GLLB-SC gives MgSnS2 (space group P4/nmm) (at p = 4 GPa) an average electron effective mass of 0.85 m_e.
r2SCAN gives Sn3GeSi2N8 (space group Pm) a lattice constant a of 8.131 angstrom, a length of lattice vector b of 3.173 angstrom, a length of lattice vector c of 8.343 angstrom, a D_calc of 5.253 g cm⁻³, a mean distance to the closest neighbouring atom of 1.841 angstrom and a conventional-cell β of 118.7 °.